First-principles data

## hafnium substituting for aluminum at the 180-degree domain wall on (10-10) in wurtzite AlN, IDB*-type zigzag wall, -2% biaxial c-plane strain, defect charge +1, wall area per defect 92 Å², migration under a flat-wall constraint
LDA on r2SCAN+rVV10 geometries results
remark: not checked against measurements
domain-wall motion barrier without the defect, for the same wall area: 3.702 eV

## pristine ruthenium (0001) substrate, C atom (bonded to 2 F, and to 2 Ru of the surface) of intact adsorbed CF2, surface coverage 0.99 nm⁻²
RPBE ΔSCF on r2SCAN+rVV10 geometries results
remark: its lab check passed, but had no case like this
C 1s BE (vs. EF, one-point calibration to experiment): 286.52 eV

## the gas-phase dissociation TaO⁻ → Ta⁻ + O
ωB97M-V//ωB97X-D3(BJ) results
remark: not checked against measurements; includes a large, rough spin-orbit shift; an atom's spin-orbit lowering may be too small
0 K dissociation energy: 8.69 eV

## 4H-SiC(0001), with one OH on each top Si atom, bis(ethylcyclopentadienyl)ruthenium adsorbed, 0.98 nm² cell
r2SCAN+rVV10 results
remark: on the hexagonally stacked one of this polytype's two terraces
Δμz of the cell on adsorption, with z along the outward normal and positive meaning positive end outward: 0.00 e Å
adsorption-energy ZPE correction: 0.02 eV
harmonic adsorption entropy at 250 °C and 1 bar: -184 J/(mol K)

## perovskite CaTiO3:La,Al (2 La_Ca + 2 Al_Ti per 8 f.u.), single stress-free SQS cell, P1
HSE06 on r2SCAN+rVV10 geometries results
remark: not checked against measurements
computed bandgap energy: 3.77 eV

## gaseous EtCOOH⁺, doublet, cation of: propionic acid
ωB97X-D3(BJ) results
vibrational zero-point energy: 2.424 eV

## dissociation of POBr3⁻ into PBr3 and O⁻ in the gas phase
ωB97M-V//ωB97X-D3(BJ) results
remark: not checked against measurements
0 K dissociation energy: 5.81 eV

## clean W(110) vs. a-Si3N4 bearing 4.3 NH2/nm² and 4.3 NH/nm², initial uptake of tetrakis(ethylmethylamido)hafnium after the inhibitor trimethoxy(propyl)silane (100 Pa; a layer with a one-molecule gap in each cell wherever it stays), precursor pressure of 10 Pa
transition-state theory on optB88-vdW//r2SCAN+rVV10 (no better than guessing on published processes) results
remark: r2SCAN+rVV10 missed its lab check on sticking probabilities; first steps on ideal surfaces, not a film's selectivity; one patch of a glass that a learned potential made; the slab has a lower form; this approach missed its lab check on selectivity
log10(R_W(110)/R_Si3N4) for uptake at 150 °C: -0.1

## clean copper (111) surface, reaction SiH4 → SiH3* + H* (dissociative adsorption), slab model with a 0.88 nm² lateral cell
RPBE//r2SCAN+rVV10 results
remark: r2SCAN+rVV10 missed its lab check on barriers
surface reaction barrier from the adsorbed reactant, E_act: 0.02 eV
relative energy of the transition state (zero = separated reactants): 0.47 eV
reverse activation energy: 0.51 eV
ΔE‡_overall, largest rise from any state to a subsequent one: 0.47 eV

## isolated system of one neutral fluorine atom and one neutral potassium atom, unrestricted formalism, lowest electronic state obtained
scalar-relativistic CCSD(T) results
remark: unlike r2SCAN's
net unpaired electron count at an internuclear distance of 0.4 Å: 2

## amorphous WO3 with 4.1 OH/nm² (model of the native oxide on W), reaction [C4H9O3P]H* + MoCl5 → [C4H9O3P]MoCl4* + HCl at a full inhibitor layer of butylphosphonic acid (bound by BuPO3H2 + OH* → PC4H10O3* + H2O; 1.4 per nm²), less one molecule per cell,, surface cell area 1.46 nm², p = 10 Pa
transition-state theory on rev-vdW-DF2//r2SCAN+rVV10 results
remark: not checked against measurements; from a constrained structure, not a true saddle; one patch of a glass that a learned potential made; the true top may be higher; with estimated vibrations
Arrhenius activation energy of the surface reaction starting from the adsorbed state at 400 °C: 0.58 eV
log10(k/s⁻¹) from the adsorbed state at 400 °C: 8.9
log10 of the fraction of impinging molecules that react at 400 °C: -3.2

## gaseous NiCl2
r2SCAN-D4//PBE0-D3(BJ) results
EBS − ET (broken-symmetry singlet vs triplet): 55.9 kJ/mol

## isolated system of one neutral chromium atom and one neutral tin atom, unrestricted formalism, lowest electronic state obtained
scalar-relativistic MP2 results
remark: unlike r2SCAN's
net unpaired electron count at an internuclear distance of 2.2 Å: 8
net unpaired electron count at an internuclear distance of 2.4 Å: 8

## α-cristobalite SiO2(101) slab with single (Q3) silanols at a coverage of 4.9 nm⁻², C atom (in C8H12Ir; bonded to H, 2 C and Ir; one of 4 alike) of the adsorbed product of the step O-H* + Ir(EtCp)(cod) → O-Ir(cod)* + EtCpH (cod = 1,5-cyclooctadiene), surface coverage 0.61 nm⁻²
HSE06 ΔSCF on r2SCAN+rVV10 geometries results
remark: not checked against measurements; the product may have lower forms
core-level C 1s binding-energy shift (relative to C bonded to H, 2 C and Ir in gaseous Ir(EtCp)(cod), 1.43, 1.44 and 2.23 Å from its heavy neighbours): -0.03 eV

## gas-phase dissociative ionization e⁻ + GeMeF → GeF⁺ + CH3 + 2 e⁻
PBE0-D3(BJ)//ωB97X-D3(BJ) results
remark: not checked against measurements
reaction threshold energy from thermochemistry at 0 K: 10.29 eV

## dissociation of CH3Br* into CH3* and Br* on Si-terminated hexagonal MoSi2(10-11)
harmonic transition-state theory on r2SCAN+rVV10//rev-vdW-DF2 results
remark: the same calculation in rev-vdW-DF2 missed its lab check on barriers
log10 of the forward rate constant in s⁻¹ at 200 °C: 3.3
log10 of the forward rate constant in s⁻¹ at 300 °C: 4.8
log10 of the forward rate constant in s⁻¹ at 400 °C: 5.8
log10 of the reactive uptake coefficient per gas-surface collision at T = 300 °C: -6.4

## gaseous GeH3(vinyl), name: vinylgermane
binary-encounter-Bethe (BEB) theory on Hartree-Fock orbitals with an ωB97M-V threshold results
remark: not checked against measurements
electron-impact ionisation rate coefficient for Maxwellian electrons at kT = 2 eV: 2.1e-16 m³/s
electron-impact ionisation rate coefficient for Maxwellian electrons at kT = 3 eV: 1.9e-15 m³/s
electron-impact ionisation rate coefficient for Maxwellian electrons at kT = 5 eV: 1.3e-14 m³/s
electron-impact ionisation rate coefficient for Maxwellian electrons at kT = 10 eV: 6.7e-14 m³/s

## a-In–Ga–Zn–O with cation ratio In:Ga:Zn = 5:1:6, O atom (bonded to 1 In and 3 Zn; 2.72 Å from the defect) at an O vacancy holding one H (charge +1; as H on metal; the missing O was bonded to 1 In and 3 Zn; nearest metals Zn at 1.8 Å, In at 2.1 Å, Zn at 2.4 Å, Zn at 2.4 Å and In at 3.6 Å)
HSE06 on r2SCAN geometries results
remark: such values missed their lab check; a learned potential made the glass; the sign means little, as η is near 1
nuclear quadrupole coupling constant C_Q of ¹⁷O: 3.95 MHz

## clean (110) surface of molybdenum, HfCl4 adsorbed on a full inhibitor layer of aniline (bound by aniline → C6H6N* + ½ H2; 2.6 per nm²), less one molecule per cell,, 1.54 nm² of surface per supercell
r2SCAN+rVV10 results
nearest-neighbour distance from the molecule's Cl to surface Mo: 2.54 Å
nearest-neighbour distance from the molecule's Hf to surface Mo: 2.64 Å
vertical distance of the precursor's Hf above the undisturbed layer's highest heavy atom: 0.1 Å
q_Bader of the adsorbed molecule: -0.86 e

## an extra O atom in amorphous Ti35Al15N50, mean over cells
r2SCAN results
remark: not checked against measurements; a most stable site has a host atom moved to another place, and a lower one may have been missed; a learned potential made the glass
zero-point correction to the solution energy at the most stable site (from triplet O2 gas): 0.04 eV

## hydroxylated monoclinic ZrO2(-111), with 4.5 bridging OH per nm², reaction O-H* + Ru(EtCp)2 → O-Ru(EtCp)* + EtCpH (Ru(EtCp)2 = bis(ethylcyclopentadienyl)ruthenium) at a full inhibitor layer of ethanol (bound by EtOH + OH* → C2H5O* + H2O; 4.5 per nm²), less one molecule per cell,, 1.33 nm² cell, gas at 10 Pa
transition-state theory on ωB97M-V//r2SCAN+rVV10 results
remark: not checked against measurements; with estimated vibrations
log10 of the net rate per site in s⁻¹ at 150 °C, ignoring competing reactions: -22.9
log10 of the net rate per site in s⁻¹ at 250 °C, ignoring competing reactions: -18.9
log10 of the net rate per site in s⁻¹ at 350 °C, ignoring competing reactions: -16.1

## pristine RuAl(110), C atom (in C8H12Pt; bonded to H and 2 C, and to Ru of the surface; C-C 1.46 to 1.47 Å, C-surface Ru 2.16 Å) of reacted Pt(MeCp)Me3 (split into C8H12Pt (on Al and Ru), CH3 (on Al and Ru) and H (on Ru)), surface coverage 1.00 nm⁻²
PBEsol ΔSCF on r2SCAN+rVV10 geometries results
remark: its lab check passed, but had no case like this; other products may be lower
C 1s BE (vs. EF, one-point calibration to experiment): 284.55 eV

## wurtzite AlN, Pd-on-Al substitution, at the chemical-potential limit giving the lowest formation energy, Δμ(Pd) = -0.13 eV, Δμ(Al) = -2.23 eV (elemental references)
r2SCAN with HSE06 band edges results
remark: not checked against measurements
charge-state +2 formation energy (EF at the VB maximum): 3.36 eV
charge-state +1 formation energy (EF at the VB maximum): 3.84 eV
charge-state 0 formation energy (EF at the VB maximum): 5.27 eV
charge-state -1 formation energy (EF at the VB maximum): 8.05 eV
charge-state -2 formation energy (EF at the VB maximum): 11.80 eV
formation energy with the Fermi level at midgap: 5.25 eV

## one K atom on free-standing graphene with a single C vacancy, where it lands
r2SCAN+rVV10 results
net Bader charge of K: 0.90 e
Hirshfeld spin moment of K: 0.01 μ_B
total magnetic moment: 1 μ_B
shortest K–C distance d_min: 2.79 Å